Calculations on Zr-site Ta adjacent to O-site N in monoclinic zirconium oxide (in its lowest form at each charge) with DD-r2SCAN (remark: the pair may not be bound; not checked against measurements) yield a relaxation volume (charge +3, Fermi level at the valence band top) of -1.3 Å³ and a relaxation volume (charge +3, Fermi level at the conduction band bottom) of -0.4 Å³. Calculations on a Li interstitial adjacent to Si-site C in alpha-quartz silicon(IV) oxide (P3221, no. 154) (in its lowest form at each charge) with DD-r2SCAN (remark: not checked against measurements) yield a relaxation volume (charge +1, Fermi level at the valence band top) of -28.7 Å³, a relaxation volume (charge +1, Fermi level at the conduction band bottom) of -8.1 Å³, a slope of the formation energy with tensile biaxial strain in the (001) plane (charge +1, Fermi level at the valence band top) of 108 meV/%, a slope of the formation energy with tensile strain under uniaxial stress along [100] (charge +1, Fermi level at the valence band top, minimum over orientations) of 20 meV/% and a slope of the formation energy with tensile strain under uniaxial stress along [100] (charge +1, Fermi level at the valence band top, maximum over orientations) of 60 meV/%. Calculations on S on Zr's site in rock-salt ZrN (Fm-3m) with PBEsol (remark: not checked against measurements) yield a relaxation volume of 5.6 Å³, a slope of the formation energy with tensile biaxial strain in the (001) plane (minimum over orientations) of -157 meV/%, a slope of the formation energy with tensile biaxial strain in the (001) plane (maximum over orientations) of -139 meV/%, a slope of the formation energy with tensile strain under uniaxial stress along [100] (minimum over orientations) of -73 meV/% and a slope of the formation energy with tensile strain under uniaxial stress along [100] (maximum over orientations) of -58 meV/%. Calculations on a Ta interstitial in m-hafnium dioxide (in its lowest form at each charge) with HSE06 (remark: not checked against measurements) yield a relaxation volume (charge -1, Fermi level at the valence band top) of 14.1 Å³, a relaxation volume (charge -1, Fermi level at the conduction band bottom) of 14.0 Å³, a slope of the formation energy with tensile biaxial strain in the (001) plane (charge -1, Fermi level at the valence band top) of -326 meV/% and a slope of the formation energy with tensile strain under uniaxial stress along [100] (charge -1, Fermi level at the valence band top) of -180 meV/%. Calculations on an Ag interstitial in α-aluminium oxide (R-3c, no. 167) (in its lowest form at each charge) with HSE06 (remark: not checked against measurements) yield a relaxation volume (charge +2, Fermi level at the valence band top) of 19.1 Å³ and a relaxation volume (charge +2, Fermi level at the conduction band bottom) of 35.5 Å³. With r2SCAN, we obtain for a F interstitial adjacent to Se at a substitutional site in elemental silicon-I (in its lowest form at each charge) a relaxation volume (charge 0) of 15.0 Å³, a slope of the formation energy with tensile biaxial strain in the (001) plane (charge 0, minimum over orientations) of -121 meV/%, a slope of the formation energy with tensile biaxial strain in the (001) plane (charge 0, maximum over orientations) of -102 meV/%, a slope of the formation energy with tensile strain under uniaxial stress along [110] (charge 0, minimum over orientations) of -117 meV/% and a slope of the formation energy with tensile strain under uniaxial stress along [110] (charge 0, maximum over orientations) of 4 meV/%. With DD-r2SCAN, we obtain for Si-site Sc adjacent to C-site O in 4H-carborundum (in its lowest form at each charge) (remark: not checked against measurements) a relaxation volume (charge 0) of 9.9 Å³, a slope of the formation energy with tensile biaxial strain in the (001) plane (charge 0) of -306 meV/%, a slope of the formation energy with tensile strain under uniaxial stress along [100] (charge 0, minimum over orientations) of -188 meV/% and a slope of the formation energy with tensile strain under uniaxial stress along [100] (charge 0, maximum over orientations) of -66 meV/%. With r2SCAN, we obtain for interstitial N next to a vacancy of Al in Al2Ca (Fd-3m) (in a hole beside the vacant site) (remark: another form may be the real one; another form has nearly the same energy) a relaxation volume (192-site supercell) of 5.0 Å³, a distance from the defect atom to the nearest Al atom of 1.87 Å, a distance from the N defect atom to the center of the vacant site of 3.31 Å and a Bader charge of the N defect atom of -2.57 e. With DD-r2SCAN, we obtain for Y-site Si adjacent to Y-site Si in cubic yttrium(III) oxide (Ia-3, no. 206) (in its lowest form at each charge) (remark: not checked against measurements) a relaxation volume (charge +2, Fermi level at the valence band top) of -26.4 Å³, a relaxation volume (charge +2, Fermi level at the conduction band bottom) of -17.0 Å³, a slope of the formation energy with tensile biaxial strain in the (001) plane (charge +2, Fermi level at the valence band top, minimum over orientations) of 121 meV/%, a slope of the formation energy with tensile biaxial strain in the (001) plane (charge +2, Fermi level at the valence band top, maximum over orientations) of 360 meV/%, a slope of the formation energy with tensile strain under uniaxial stress along [110] (charge +2, Fermi level at the valence band top, minimum over orientations) of -15 meV/% and a slope of the formation energy with tensile strain under uniaxial stress along [110] (charge +2, Fermi level at the valence band top, maximum over orientations) of 167 meV/%. With r2SCAN, we obtain for interstitial Al in cubic Sc2O3 (Ia-3) (in the lowest form on its migration path) (remark: a rival form or path lies close; not checked against measurements) a relaxation volume (charge +3, Fermi level at the valence band top) of 16.2 Å³ and a relaxation volume (charge +3, Fermi level at the conduction band bottom) of 20.2 Å³. Calculations on Si at a substitutional site adjacent to Be at a substitutional site in diamond (carbon) (in its lowest form at each charge) with DD-r2SCAN yield a relaxation volume (charge 0) of 8.6 Å³, a slope of the formation energy with tensile biaxial strain in the (001) plane (charge 0) of -451 meV/%, a slope of the formation energy with tensile strain under uniaxial stress along [110] (charge 0, minimum over orientations) of -352 meV/% and a slope of the formation energy with tensile strain under uniaxial stress along [110] (charge 0, maximum over orientations) of -94 meV/%. With HSE06, we obtain for Cd on Zn's site next to a vacancy of Zn in zinc-blende ZnS (F-43m) (in the lowest form on its migration path) (remark: a rival form or path lies close; not checked against measurements) a relaxation volume (charge -2, Fermi level at the valence band top) of 2.0 Å³ and a relaxation volume (charge -2, Fermi level at the conduction band bottom) of -18.2 Å³.